DFT results

At the r2SCAN+rVV10 level, the band of the skeletal bend at CH bonded to two C and Hf (the lower in wavenumber of 2 such; 2 modes per cell) at the reacting site before the step O-H* + O-Hf(C5H5)(NMe2)2* → (O)2Hf(C5H5)(NMe2)* + HNMe2 (earlier: HfCp(NMe2)3 binds at O-H and loses NMe2 as HNMe2) on amorphous SiO2 with a surface OH density of 4.1 nm⁻² (supercell cross-section 1.5 nm²) (remark: not checked against measurements; one small patch, and a learned potential made the glass) shows an IR band intensity per simulation cell (electric field along the surface normal) of 0.4 km/mol.

According to r2SCAN+rVV10, the band of the antisymmetric C-H stretch of CH3 bonded to Al (4 modes per cell) at the reacting site after the step Si-H* + AlMe3 → Si-AlMe2* + CH4 on Si(100)-(2×1), with one H on each dimer atom (1.2 nm² cell) (remark: not checked against measurements; this method's intensities are noisy on Si and Ge, and weak ones by twofold or more; the product may have lower forms) has an IR band intensity per simulation cell (electric field along the surface normal) of 19 km/mol.